DFT results

formula	system	functional	remark	⁶⁷Zn quadrupolar coupling constant C_Q [MHz]
underdense amorphous InGaZnO4 of density 5.24 g/cm³	Zn atom (bonded to 4 O; 3.33 Å from the defect) at an O vacancy (charge +2; the missing O was bonded to 1 Ga and 2 Zn; nearest metals Zn at 1.9 Å, Zn at 2.0 Å, Ga at 2.2 Å, Zn at 3.3 Å and Ga at 3.5 Å)	HSE06 on r²SCAN geometries	such values missed their lab check; a learned potential made the glass	-19.9